{"compound": "Cu substituting for Si at the (110) twin boundary in MnP-type NiSi", "system": "1.47 solute atoms per nm²", "method": "DFT-PBEsol", "remark": "not checked against measurements", "E_seg at the most stable site vs. the same site type in bulk NiSi (negative if bound) [eV]": -0.66}